First-principles data

The band of the rock of CH3 bonded to N (the 2nd highest in wavenumber of 4 such; one mode per cell) at the reacting site after the step SiMe3(NMe2) → SiMe3* + NMe2* on bare AlN(10-10) (0.9 nm² surface cell) was studied in DFT-PBEsol (remark: not checked against measurements; the product may have lower forms; rough, from few k-points), where its sum of the two in-plane components of the infrared intensity per cell equals 0.0 km/mol.
An O atom (neighbours Ga at 1.83 Å (which has 4 O), Zn at 1.92 Å (4 O), In at 2.12 Å (5 O)) in amorphous In-Ga-Zn oxide (In:Ga:Zn = 5:1:3) (defect-free, quenched sample 2, 1 eV broadening, energy scale calibrated to ZnO's measured peak) was studied in r²SCAN with a full core hole (remark: not checked against measurements; a learned potential made the glass), where its O K-edge absorption intensity at the top of peak 1 of 3 (as a cross section) equals 1.10 Mb, its cross section at the 2nd of 3 maxima in the O K-edge NEXAFS equals 0.96 Mb and its absolute height of the 3rd of 3 oxygen K-edge absorption peaks equals 0.38 Mb.
Within ωB97M-V//PBE0-D3(BJ), the gas-phase reaction [Ti(nPr)4]2 → 2 Ti(nPr)4 (remark: not checked against measurements; the dimer is a loose pair) is found to have an enthalpy change of dissociation at 298 K of 33.1 kJ mol⁻¹, a reaction Gibbs free energy at 298 K and 1 bar of -28 kJ mol⁻¹, a reaction Gibbs free energy at 500 K and 1 bar of -73 kJ mol⁻¹ and a reaction Gibbs free energy at 700 K and 1 bar of -118 kJ mol⁻¹.
the aqueous-phase reaction C2H7NO = C2H6NO⁻ + H⁺ (ligand, in any protonation state: ethanolamine) was studied in ωB97M-V/SMD//B3LYP-D4 with no outer waters and a literature proton hydration energy (remark: this method missed its lab check; the method's mean absolute error on like measurements is 3.0 log units), where its negative base-10 logarithm of the acid dissociation constant at 25 °C equals 23.7 and its standard Gibbs free energy of reaction at 25 °C equals 135.1 kJ mol⁻¹.
The reaction [C5H4N]* + Hf(NMe2)4 → NMe2* + [C5H4N]Hf(NMe2)3* (Hf(NMe2)4 = tetrakis(dimethylamido)hafnium) at a full inhibitor layer of pyridine (bound by pyridine → C5H4N* + H*; 3.8 per nm²) on clean C54-TiSi2(001) (1.57 nm² periodic slab, gas held at 10 Pa) was studied in transition-state theory on optB88-vdW//r²SCAN+rVV10 (remark: not checked against measurements; from a constrained structure, not a true saddle; the final products' energy is unknown; the slab has a lower form; with estimated vibrations), where its lg(r_net / s⁻¹) per site, competing pathways excluded, T = 150 °C equals -38.9, its lg(r_net / s⁻¹) per site, competing pathways excluded, T = 250 °C equals -32.8 and its lg(r_net / s⁻¹) per site, competing pathways excluded, T = 350 °C equals -28.7.
Within r²SCAN+rVV10, the etch step (*Si)2(*SiH)GeH + H(g) → (*Si)2GeH2 + *SiH• (H• breaking the Ge-Si dimer bond, from the Ge side) on Si0.5Ge0.5(100)-(2×1), with one H on each dimer atom (initial bond lengths at one Ge site: Ge–H 1.54 Å, Ge–Si 2.40, 2.41, 2.44 Å, cell area 1.22 nm²) (remark: one random arrangement of the alloy) is found to have a zero-point energy correction to the reaction energy, from separated reactants to product of 0.17 eV.
Within HSE06+D3(BJ)//r²SCAN+rVV10, a 2-atom Co cluster on chlorinated monoclinic HfO2(-111), with 2.3 terminal Cl and 6.9 bridging Cl per nm² (lowest-energy configuration found, surface reaction allowed) (remark: the same calculation in r2SCAN+rVV10 missed its lab check; it reacts with the surface, and a lower structure may well be missing; the program warned about an electronic state) is found to have an island binding energy per atom with respect to well-separated adatoms (> 0 if bound) of 0.17 eV.
Within rev-vdW-DF2//r²SCAN+rVV10, tetrakis(tert-butoxo)hafnium adsorbed on a full inhibitor layer of ethanol (bound by EtOH → C2H5O* + ½ H2; 6.7 per nm²), less one molecule per cell, on bare W(110) (1.48 nm² cell) (remark: not checked against measurements; the reference layer relaxed to a lower form) is found to have a molecular adsorption energy (negative if bound) of -0.79 eV.
Within HSE06 ΔSCF on r²SCAN+rVV10 geometries, a surface Si atom (bonded to 3 O, and to O of the adsorbate; 1.5 Å below the adsorbate-free surface's top heavy atom) beside reacted HCOOH (split into CHO2 (on Si) and H (on O)) on dried a-SiO2 slab with a free OH coverage of 1.4 nm⁻² and strained Si exposed at the surface (coverage 0.69 × 10¹⁴ cm⁻²) (remark: its lab check passed, but had no case like this; one small patch, and a learned potential made the glass; the surface is metastable, as it has a lower form; other products may be lower) is found to have a BE(Si 2p3/2) relative to E_vac of the surface prior to adsorption (single-line experimental calibration) of 109.40 eV and a Si 2p3/2 binding energy shift relative to the substrate peak of 0.55 eV.
Within DFT-HSE06, a Zn dopant on a Ga site in monoclinic Ga2O3 (charge 0, spin 1/2, on the Ga site with 4 O at a mean 1.84 Å, about Cs symmetry, nucleus: Ga with 6 O at 1.94 to 2.09 Å, 3.71 Å from the atom with the most spin) (remark: the isotropic part lacks core polarization) is found to have a smallest-magnitude principal value of the ⁶⁹Ga hyperfine tensor of -2.70 MHz, an intermediate-magnitude principal value of the ⁶⁹Ga hyperfine tensor of -3.53 MHz and a ⁶⁹Ga principal hyperfine coupling constant (largest in magnitude) of -3.82 MHz.
Within ωB97M-V/SMD//B3LYP-D4 with 12 explicit outer waters, [WO2(HPO4)(OH)2(H2O)]2- (solvent: water) (octahedral, singlet, ligand bound by 1 phosphoryl O, protonated at phosphoryl O; ligand, in any protonation state: phosphate) is found to have a Σq_IAO(outer H2O) of -0.38 e.
Within transition-state theory on rev-vdW-DF2//r²SCAN+rVV10, H2O adsorbed on a full inhibitor layer of aniline (bound by aniline + OH* → C6H6N* + H2O; 2.3 per nm²) on hydroxylated monoclinic ZrO2(-111), with 4.5 bridging OH per nm² (1.33 nm² cell, gas at 10 Pa) (remark: r2SCAN+rVV10 missed its lab check on layers' densities and losses) is found to have a log10 of the equilibrium fractional coverage by the intact molecule at 250 °C, ignoring reactions of -4.7.
Within harmonic transition-state theory on r²SCAN+rVV10//rev-vdW-DF2, the reaction I2* → 2 I* on Si-terminated tetragonal MoSi2(112) (remark: the same calculation in rev-vdW-DF2 missed its lab check on barriers; the saddle is mainly another motion than the bond's breaking) is found to have a log10 of the forward rate constant in s⁻¹ at 200 °C of 11.4, a log10 of the forward rate constant in s⁻¹ at 300 °C of 11.5, a log10 of the forward rate constant in s⁻¹ at 400 °C of 11.6, a log10 of the backward rate constant in site⁻¹ s⁻¹ at 300 °C and unit coverages of -6.9 and a log10 of the fraction of gas-phase collisions with the surface that lead to reaction at 300 °C of 0.0.
wurtzite-structure Al0.67Sc0.33N with 8.33% of its cation sites occupied by Y ((0001) epitaxial film, biaxial strain of -1%, alloy modelled by one Al28Sc16Y4N48 SQS, spatially uniform P reversal passing through hexagonal BN-like layers) was studied in DFT-PBEsol, where its c-axis spontaneous polarization, half the polarization change on switching equals 106.4 μC cm⁻².
β-MoB (Cmcm) (c < a < b setting) was studied in r²SCAN + Boltzmann transport with electron-phonon scattering (remark: this method missed its lab check), where its electrical resistivity due to phonon scattering at 295 K, current along a equals 15.8 uOhm cm, its b-axis phonon-limited resistivity at 295 K equals 12.3 uOhm cm, its ρ_c(295 K), phonon-limited equals 10.4 uOhm cm, its 295 K lattice-scattering resistivity ρ_ph (harmonic mean over the three principal axes) equals 12.5 uOhm cm and its λ_mfp at 295 K, from ρλ/ρ_e-ph equals 5.86 nm.
An O atom (neighbours Zn at 1.95 Å (which has 4 O), Zn at 2.04 Å (4 O), In at 2.13 Å (6 O), In at 2.32 Å (6 O)) in a-InGaZnO (In:Ga:Zn = 4:2:3) (quenched sample no. 5, free of defects) was studied in r²SCAN ΔSCF (remark: not checked against measurements; a learned potential made the glass), where its oxygen 1s core-level binding energy minus its mean value in the film without defects equals -0.24 eV.